monoclinic InGaZnO4 [P2/m], substitutional rhodium on the gallium site (Rh_Ga), ordered-cation model, N↑ − N↓ equivalent to 2 μB at q = 0 and 1 μB at q = -1; r²SCAN (remark: one charge would lose its carrier to a band); configuration coordinate displacement ΔQ for the 0/-1 transition 4.03 amu^½ Å; maximum atomic displacement between charge states 0 and -1 0.26 Å
gaseous C2H3Cl, name: chloroethylene; r²SCAN-D4//ωB97X-D3(BJ); adiabatic ionization energy (AIE) 9.63 eV
clean Si(100)-p(2×2) with buckled dimers, one impact of a neutral 75 eV Ar atom, perpendicular incidence, nominal impact point 0.1 Å from the topmost Si, incidence axis 0.10 Å from Si in the top layer and 1.82 Å from Si 1.4 Å below that layer, Ts = 0 K, depth zero at the host's topmost atom and increasing into the bulk; r²SCAN molecular dynamics (remark: one trajectory, not a mean); net potential-energy increase ΔEp after 375 fs 17.97 eV; net potential-energy increase ΔEp after 417 fs 16.32 eV
vitreous HfAl2O5, one H2O molecule, lowest-energy interstitial site of one cell, centre 2.1 Å from the nearest pristine host atom, shortest contact with the host H···O 1.38 Å; PBE0-D3(BJ) on r²SCAN+rVV10 geometries (remark: not checked against measurements; a learned potential made the glass; bonds of the glass change; for the intact gas, which may also react with the glass); solution energy E_sol (gas-phase reference, negative = bound) -0.44 eV